At the scalar-relativistic MP2 level, a pair of neutral Re and Ir atoms in vacuum (lowest electronic state found, spin-unrestricted) (remark: less sure, as one determinant describes the pair poorly; unlike r2SCAN's) shows a net number of unpaired spins (1.3 Å apart) of 4 and a net number of unpaired spins (2 Å apart) of 0.00.